Crystal, Space group, System, Theory, Remark, Substitution energy [eV]
InPt₁₂Sn₃, "P4/mmm, tetragonal", "Pd incorporated on the Pt sublattice (site 1 of 5), site fraction 1/24", BEEF-vdW, doubtful: it includes the strain energy of another functional's geometry, -0.1